First-principles data

Within r²SCAN+U, NiSbO$_{4}$ in Imma is found to have an electron mass (along a) of 1.4 m_e, an electron mass (along b) of 6.6 m_e and an electron mass (along c) of 8.0 m_e.
Ba3WN4 in Pbca was studied in r²SCAN, where its electron mass (along a) equals 0.73 m_e, its electron mass (along c) equals 0.81 m_e and its electron mass (along b) equals 2.7 m_e.
Within r²SCAN, SrHf(PO4)2 in P-3 is found to have an electron mass (in the ab plane) of 1.0 m_e and an electron mass (along c) of 1.2 m_e.
Within r²SCAN, YAc(BO$_{3}$)$_{2}$ in C2/c is found to have an electron mass (at 2° from [10−1]) of 0.45 m_e, an electron mass (along b) of 0.51 m_e and an electron mass (at 16° from [101]) of 0.55 m_e.
Within r²SCAN, Al$_{2}$TiO$_{5}$ in Cmc2$_{1}$ is found to have an electron mass (along a) of 1.4 m_e and an electron mass (along b) of 10 m_e.
Within r²SCAN, Na$_{3}$PdCr$_{2}$S$_{6}$ in C2/m is found to have an electron mass (at 7° from a) of 2.2 m_e, an electron mass (along b) of 9.0 m_e and an electron mass (at 7° from the normal to the ab plane) of 10 m_e.
FrFePO$_{4}$·6H$_{2}$O in Imm2 was studied in r²SCAN+U, where its electron mass (along a) equals 0.47 m_e, its electron mass (along c) equals 0.47 m_e and its electron mass (along b) equals 0.48 m_e.
In$_{2}$SnO$_{5}$ in Cmcm was studied in r²SCAN, where its electron mass (along c) equals 0.22 m_e, its electron mass (along b) equals 0.24 m_e and its electron mass (along a) equals 0.25 m_e.
CaSe$_{2}$O$_{5}$ in Pbcn was studied in r²SCAN, where its electron mass (along c) equals 0.89 m_e, its electron mass (along b) equals 1.7 m_e and its electron mass (along a) equals 1.9 m_e.
Within r²SCAN+rVV10, CaAtCl in C2/m is found to have an electron mass (at 3° from c) of 0.77 m_e, an electron mass (along b) of 1.2 m_e and an electron mass (at 3° from the normal to the bc plane) of 5.4 m_e.
Within r²SCAN, Li3RbS2 in C2/m is found to have an electron mass (at 12° from c) of 0.34 m_e, an electron mass (at 12° from the normal to the bc plane) of 0.43 m_e and an electron mass (along b) of 0.47 m_e.
Within r²SCAN+U+rVV10, Tl2CrCl5 in P4/mmm is found to have an electron mass (along c) of 0.31 m_e.
Within r²SCAN+rVV10, C$_{11}$H$_{11}$N$_{3}$S$_{2}$ in P-1 is found to have an electron mass (at 13° from the normal to the bc plane) of 1.6 m_e, an electron mass (at 4° from b) of 5.1 m_e and an electron mass (at 2° from the normal to the ab plane) of 23 m_e.
Within r²SCAN+rVV10, Sn2GeI6 in P-31m is found to have an electron mass (in the ab plane) of 0.26 m_e and an electron mass (along c) of 1.4 m_e.
LuGaO$_{3}$ in P6$_{3}$/mmc was studied in r²SCAN, where its electron mass (in the ab plane) equals 0.34 m_e and its electron mass (along c) equals 0.37 m_e.
Within r²SCAN+rVV10, Ag2GaScSe4 in #82 is found to have an electron mass (in the ab plane) of 1.1 m_e and an electron mass (along c) of 0.62 m_e.